Calculated properties

formula & symmetry & functional & result \\
\hline
ScTaN$_{2}$ & #194 & r2SCAN meta-GGA & T$_{vis}$ (daylight, 200 nm thick film) 0.0 % \\
CuSeS & #198 & r2SCAN meta-GGA & T$_{vis}$ (daylight, 200 nm thick film) 7 %; reflectivity R(λ = 633 nm) 11 %; −Re(ε)/Im(ε) at a wavelength of 633 nm 0.00; variation of reflectance R with polarisation at 633 nm 0 points \\
Mo$_{5}$N$_{6}$ & #193 & r2SCAN meta-GGA & T$_{vis}$ (daylight, 200 nm thick film) 0.0 %; reflectivity R(λ = 555 nm) 46 %; −Re(ε)/Im(ε) at a wavelength of 555 nm 0.00; variation of reflectance R with polarisation at 555 nm 8 points \\
FeN4 & Fd-3m & r2SCAN meta-GGA & T$_{vis}$ (daylight, 200 nm thick film) 6 %; reflectivity R(λ = 633 nm) 24 %; −Re(ε)/Im(ε) at a wavelength of 633 nm 0.21; variation of reflectance R with polarisation at 633 nm 0 points \\
AgBiO$_{3}$ & #167 & r2SCAN meta-GGA & T$_{vis}$ (daylight, 200 nm thick film) 0.0 %; reflectivity R(λ = 633 nm) 50 %; −Re(ε)/Im(ε) at a wavelength of 633 nm 0.18; variation of reflectance R with polarisation at 633 nm 4 points \\